crystal	symmetry	case	theory	result
Al2CTe	I-42d, No. 122	-	the study of doping limits (r2SCAN, against HSE06's band edges)	n-type Fermi-level pinning position below the conduction band edge -1.60 eV; lowest Fermi level attainable by p-type doping, referenced to the VBM 0.59 eV; larger of the n-type and p-type doping limits 0.59 eV
Ba4InO	Cmcm, No. 63	(010) surface plane	r2SCAN+rVV10	specific surface energy 0.40 J m-2
Ni4SnGe3	P21/m	-	r²SCAN	crystal density 8.38 g/cc; formation energy with respect to competing phases 38 meV per atom; E_coh per atom 4.40 eV per atom; DOS(E_F) 0.29 per eV per atom
ZnBeO2	I-42d	-	r²SCAN	V/N 9.0 Å³ per atom